HISS predicts that Zr on Al's site near the interface of amorphous ZrO2 on amorphous Al2O3 (5.0 Å into the amorphous Al2O3 from interface 1, at a site bonded to 5 O) (remark: one site in one model; shallow levels aren't counted) has a stable charge state across the a-ZrO2 band gap of 1 e.